Computed values

r²SCAN+SOC gives an orthorhombic ZrTiN(100) slab in Cmmm (3.5 Å slab) (remark: doubtful: it includes the strain energy of another functional's geometry) a surface energy per unit area of 2.14 J m⁻².

DFT-LDA predicts that Tm4CdHgS8 in F-43m has a formation energy of -1.49 eV atom⁻¹.

HSE06@PBE gives the (11-20) surface of CsLiS in P63/mmc (4.3 Å film) an E_vac − E_CBM of 1.24 eV.

DFT (PBEsol) predicts that a rutile chromium dioxide(001) slab in P42/mnm (7.2 Å slab) has an electron work function of 5.95 eV.